| Formula | Symmetry | Case | Functional | DOS near EF (about ±0.4 eV) [states/eV per atom] |
|---|---|---|---|---|
| In3PSb2 | P3m1 | Ge_Sb defect (site 2 of 2), 5.56% Ge | r²SCAN | 0.086 |